DFT results

Ag2CaGaS4 (100) (No. 121), film thickness 16.9 Å by DFT (r2SCAN) → DOS near E_F (about ±0.2 eV) 0.325 states/eV per atom